{"formula": "barium lead sulfide (BaPb₃S₄)", "sg": "P4/mmm", "xc": "HSE06", "lattice constant a [Å]": 4.311, "lattice constant c [Å]": 12.14, "density [g/cm³]": 6.530, "mean distance to the nearest neighbour [Å]": 2.973, "mean distance from S to its 6 nearest neighbours [Å]": 3.044}
{"formula": "lithium azide (LiN3)", "sg": "C2/m", "xc": "PBEsol", "formation energy [eV per atom]": -0.20, "measured": "formation enthalpy = 10.8 kJ/mol (298 K)"}
{"formula": "CoLaPO", "sg": "P4/nmm", "case": "(100) facet, 3.9 Å film", "xc": "vdW-DF-C09", "largest spin moment on one atom [μB]": 0.000}
{"formula": "Ru-Co-Ni-Al compound Ru₂CoNi₂Al₃", "sg": "R3m", "case": "(11-20) facet, 4.1 Å film", "xc": "HSE06", "work function [eV]": 4.63}
{"formula": "Sc-Rh compound ScRh₄", "sg": "I4/m", "case": "(110) facet, 4.3 Å film", "xc": "rev-vdW-DF2", "density of states within about 0.2 eV of the Fermi level [states/eV per atom]": 1.575}
{"formula": "ordered Ta₀.₅Nb₀.₅Ge₂", "sg": "C2/m", "xc": "PET-OMat-S (machine-learned potential)", "formation energy [eV per atom]": -0.22}
{"formula": "chalcopyrite SnCdSb₂", "case": "(110) facet, 4.6 Å film", "xc": "HISS+SOC", "electron affinity [eV]": 4.21}
{"formula": "V₃Ti₅C₂N₂", "sg": "Cm", "case": "(010) facet, 6.8 Å film", "xc": "SOGGA", "remark": "doubtful: it includes the strain energy of another functional's geometry", "surface energy [J/m²]": 2.75}